DFT results

1. ZrSi2 (space group Cmcm), off-center F on Si's site, the 4c Si site whose nearest neighbor is Si at 2.39 Å: r2SCAN + defect scattering theory (remark: not checked against measurements; another form has nearly the same energy) orientationally averaged specific residual resistivity (dilute limit) 45.6 μΩ cm per at.%, a-axis residual resistivity per atomic percent in the dilute limit 35.5 μΩ cm per at.%, residual resistivity increase per at.% of defects along [010], dilute limit 70.5 μΩ cm per at.%, c-axis residual resistivity per atomic percent in the dilute limit 30.9 μΩ cm per at.%
2. InGaZnO4 in a low-density amorphous state at 5.24 g/cm³, Zn atom (bonded to 4 O at 1.92 to 2.04 Å), melt-quench model no. 6, without defects: r2SCAN with semicore states (remark: such values missed their lab check; a learned potential made the glass) ⁶⁷Zn quadrupolar coupling constant C_Q -19.2 MHz
3. O-vacancy defect in an a-In-Ga-O film composition of In:Ga = 2:1 (atomic): DD-PBE0 (remark: a learned potential made the glass; not checked against measurements; some of its traps are shallow in r2SCAN, and may ionise in a larger cell) SD over samples of the (+2/0) charge-transition level between the most stable sites of each charge 0.09 eV
4. CaAg (space group Cmcm, orthorhombic): PBEsol + Boltzmann transport (remark: the same calculation in r2SCAN missed its lab check) phonon-limited electron mean free path at 295 K along the a axis, calculated as ρλ divided by the phonon-limited resistivity 12.2 nm, EMFP at 295 K, ∥ b (ρλ product / phonon-limited resistivity) 12.6 nm, electron mean free path λ along c at 295 K, from the ρλ product and the phonon-limited resistivity 14.3 nm, a-axis electron mean free path at 295 K (current-weighted average) 14.2 nm, current-weighted electron mean free path along the b axis at 295 K 14.8 nm, electron mean free path along [001], weighted by contribution to the current, at 295 K 15.5 nm